| Crystal | Symmetry | Functional | Lowest Γ-point optical phonon frequency (r2SCAN, negative if imaginary) [1/cm] | Highest Γ-point phonon frequency without LO-TO splitting (r2SCAN) [1/cm] | r2SCAN frequency of the softest cell-doubling mode (imaginary shown as negative) [1/cm] | r²SCAN minimum phonon frequency (negative if imaginary, otherwise set to 0) [1/cm] | r²SCAN maximum phonon frequency ω_max [1/cm] | Mean phonon wavenumber at the r²SCAN level [1/cm] |
|---|---|---|---|---|---|---|---|---|
| ordered HgTe0.25S0.75 | Pmn21 | r2SCAN+rVV10, harmonic | 10 | 274 | 6 | 0 | 276 | 129 |
| HfZr3C2 | R-3m | r2SCAN, harmonic | 134 | 627 | 67 | 0 | 628 | 300 |